{"compound": "Zn6SeTe5", "space_group": "R3", "method": "PBEsol", "θ_D^el [K]": 228.8}
{"compound": "rhombohedral strontium carbonate (SrCO3)", "space_group": "R3m, rhombohedral", "method": "PBEsol", "θ_D^el [K]": 406.2}
{"compound": "tetragonal CdMgBe2Se4", "space_group": "I-4, tetragonal", "method": "HISS", "θ_D^el [K]": 318.1}
{"compound": "NiPtPb2", "space_group": "P-3m1", "method": "HSE06", "θ_D^el [K]": 206.6}
{"compound": "rhombohedral InNa3I6", "space_group": "R-3, rhombohedral", "method": "PBEsol", "θ_D^el [K]": 112.0}
{"compound": "Cu5Ga", "space_group": "Cmmm", "method": "PBEsol", "θ_D^el [K]": 340.3}
{"compound": "monoclinic Sn4PbMgS6", "space_group": "P2/m, monoclinic", "method": "PBEsol", "θ_D^el [K]": 271.6}
{"compound": "orthorhombic La3SbAs2", "space_group": "Immm, orthorhombic", "method": "PBEsol", "θ_D^el [K]": 258.9}
{"compound": "monoclinic PtPbBaO3", "space_group": "C2/m, monoclinic", "method": "MACE-MPA-0 (machine-learned potential)", "θ_D^el [K]": 231.1}
{"compound": "rhombohedral RuNaF6", "space_group": "R-3, rhombohedral", "method": "HISS", "remark": "doubtful: it relaxed to a cell whose proportions differ from the given one's by over 8%", "θ_D^el [K]": 182.8}
{"compound": "orthorhombic Ru2W2NbTa3", "space_group": "Pmm2, orthorhombic", "method": "PBEsol", "θ_D^el [K]": 347.6}
{"compound": "tetragonal Ca2SbH", "space_group": "P4/nmm, tetragonal", "method": "PBEsol", "θ_D^el [K]": 347.9}
{"compound": "tetragonal Cu2Mo", "space_group": "I4/mmm, tetragonal", "method": "PBEsol", "θ_D^el [K]": 391.2}
{"compound": "tetragonal Mg2Na2SbAs", "space_group": "P4mm, tetragonal", "system": "superlattice, 1/1 stacking", "method": "HSE06", "θ_D^el [K]": 277.8}
{"compound": "orthorhombic GaPtNiCa2", "space_group": "Imm2, orthorhombic", "method": "PBEsol", "θ_D^el [K]": 276.9}
{"compound": "Li2HgI4", "space_group": "P-42m", "method": "LDA", "θ_D^el [K]": 113.4}